CH3Cl on Rh(100) was studied in rev-vdW-DF2, where its shortest bond from adsorbate Cl to surface Rh equals 2.43 Å, its longest C-H bond length within the adsorbate equals 1.10 Å and its C-Cl bond length within the adsorbate equals 1.82 Å.